Simulation summary

r²SCAN run on 1T-niobium disulfide, substitutional Pt on the Nb site, 1 of 9 replaced finished: density of states within about 0.4 eV of the Fermi level = 0.470 states/eV per atom
PET-MAD-S 1.6 (machine-learned potential) run on PtAu3 in P-6m2, (11-20) surface, 7.0 Å slab finished: surface energy = 1.26 J/m2
BEEF-vdW run on NbMoSi2C4 in P3m1, Sb substituting for Si (site 1 of 2), 1 in 8 finished: substitution energy = 2.75 eV
EAM (force field) run on TiMo3W2PtAl in Pm finished: transverse speed of sound in a polycrystal = 2.883 km/s, elastic Debye temperature = 377.4 K
HSE run on Na2AgAsS4 in I-4 finished: calculated band gap = 2.39 eV
HSE run on NiVO4 in C2/c, (110) surface, 4.5 Å film finished: ionization energy = 8.33 eV
mBEEF run on GaAlNAs in Pmn21, (100) surface, 8.7 Å slab finished: calculated band gap = 1.61 eV
WC run on BiAlO3 in Pcca, (001) surface, 19.6 Å slab finished: electron affinity = 3.60 eV
LDA+U run on TiVO4 in P-1, substitutional S on the O site (site 3 of 4), 1 of 24 replaced finished: net spin moment of the cell = 6 μB, largest spin moment on one atom = 1.005 μB
GGA-PBEsol run on CoPd2Ni in Cmmm, substitutional Zn on the Ni site, 1 of 8 replaced finished: lattice constant a = 5.325 Å, lattice constant b = 7.208 Å, lattice constant c = 2.655 Å, mean distance from the doped site to its 12 nearest neighbours = 2.645 Å, change in volume per atom = 0.551 %
r²SCAN run on MnAu2Ag6 in C2/m, (001) surface, 18.1 Å film finished: work function = 4.27 eV
PBEsol+SOC run on NiCu3 in P-6m2, (11-20) surface, 3.7 Å slab finished: net moment = 0.14 μB/atom